Simulation summary

## PdInTe (F-43m)
r²SCAN results
atomic volume: 24 Å³/atom

## CaAu₆Sn (P-1)
r²SCAN results
calculated bandgap energy: 0.0 eV

## Ag₂ZnP₂O₇ (P4₂/mnm)
r²SCAN results
electron effective mass m*: 0.46 m_0

## BaZnGa (P-6m2)
r²SCAN results
D(E_F): 0.71 per eV per atom

## Al8O5(BO4)(BO3)3 (C2/m)
HSE results
calculated bandgap energy: 6.2 eV

## PtAgAu₄ (Cmmm)
r²SCAN results
remark: metallic, and in good metals electrons carry most of the heat
Pugh's ratio B/G: 5.55
longitudinal speed of sound: 3.34 km/s
transverse elastic wave velocity v_t: 1.27 km/s
v_m: 1.45 km/s
Θ_D: 167 K
lower limit of lattice thermal conductivity: 0.49 W/m·K

## KLi₂SrH₅ (P4/mmm)
r²SCAN results
mean Bader atomic volume of potassium: 21.0 Å^3
mean Bader atomic volume of lithium: 3.9 Å^3
mean Bader atomic volume of strontium: 19.1 Å^3
mean Bader atomic volume of hydrogen: 15.3 Å^3

## Mg₆SnO₈ (Fm-3m)
HSE results
calculated bandgap energy: 5.6 eV

## ZnPtCl₆ (C2)
r²SCAN+rVV10 results
hole mass m_h at 15 degrees from [101]: 1.1 m_0
hole mass m_h at 15 degrees from [10−1]: 1.9 m_0
hole effective mass along b: 20 m_0

## CaMgSi (Pnma)
r²SCAN results
c-axis electron effective mass: 0.35 m_0
m_e* along b: 0.39 m_0
electron m* (∥ a): 1.6 m_0

## ScAu3Al7 (R-3c)
r²SCAN results
worst-axis resistivity scaling figure of merit ρ_0 × λ: 52.4 ×10⁻¹⁶ Ω m²

## Li₂YPuS₄ (P2/m)
r²SCAN shifted to the HSE06 gap results
RI (long-wavelength limit): 2.39
electronic contribution to the dielectric constant: 5.72
index of refraction at 589 nm: 2.70
long-wavelength Δn: 0.214
Δn at 589 nm: 0.371
photon energy at which the direct absorption coefficient reaches 1 μm⁻¹: 2.02 eV

## Y₄GaSbTe₂ (P2/m)
r²SCAN+rVV10 results
D(E_F): 0.25 per eV per atom

## Nb₃V₅ (Cmmm)
r²SCAN results
Drude plasma energy ħΩ_p: 4.59 eV
Fermi velocity v_F (rms): 3.19 ×10⁵ m/s
figure of merit ρ_0λ: 8.39 ×10⁻¹⁶ Ω m²
lowest free-carrier plasma energy: 3.29 eV
ħω_p (max): 5.60 eV
best-axis ρλ: 5.79 ×10⁻¹⁶ Ω m²

## ZnSO₄ (I-4)
r²SCAN results
electron effective mass m*: 0.58 m_0

## NaTlUS₃ (P2₁/m)
r²SCAN+rVV10 results
mean Bader charge on sodium atoms: 0.87 e
mean Bader charge on thallium atoms: 0.56 e
mean Bader charge on uranium atoms: 2.09 e
mean Bader charge on sulfur atoms: -1.17 e